Calculated properties

monolayer NbOBr2 in the NbOI2 structure, with +4% biaxial strain applied, after relaxing an initially polar structure / r²SCAN+rVV10 (remark: this method missed its lab check) / polar displacement of the metals along the metal-oxygen chain axis 0.235 Å